We ran r2SCAN on r2SCAN+rVV10 geometries on the reaction Si-O + H2S → Si-SH + H-O of one molecule with one Si-O bond in phosphosilicate glass with one P to eight Si (modelled as Si32P4O74) (at one 1.63 Å bond picked for a low transition state, with the attacked Si bonded to 4 O, and the leaving O to 2 Si at an angle of 127° to the bond) (remark: barely checked against measurements; the glass is a bond-switching model; probably about 0.2 eV too low, to judge by coupled cluster on molecules) and found that its transition-state energy (relative to the free gas and the empty glass) is 1.34 eV and its activation barrier (from the molecule's lowest state beside the bond) is 1.37 eV.
When the gas-phase ligand exchange RuF5 + SiH3N(CH3)2 → Ru(N(CH3)2)F4 + SiH3F is calculated with ωB97M-V//ωB97X-D3(BJ), the Eckart tunneling factor at the highest transition state (100 °C, quartet path) is 1, the Eckart tunneling factor at the highest transition state (200 °C, quartet path) is 1, the Eckart tunneling factor at the highest transition state (300 °C, quartet path) is 1 and the Eckart tunneling factor at the highest transition state (400 °C, quartet path) is 1.
When the gas-phase dissociation Sc(OAc)3⁻ → Sc(OAc)2 + OAc⁻ is calculated with ωB97M-V//ωB97X-D3(BJ) (remark: not checked against measurements; the ion is at best metastable), the dissociation energy at 0 K is 2.27 eV.
When CH3CHOH adsorbed on Ir(111) precovered with 7.8 Cl per nm² (1.03 nm² cell) is calculated with rev-vdW-DF2 (remark: this method missed its lab check on clean surfaces; the search may have missed a lower arrangement of the layer), the formation energy (against CH4(g), H2O(g) and H2(g)) is 1.89 eV and the change in adsorption energy from the clean surface (positive if weaker) is 0.76 eV.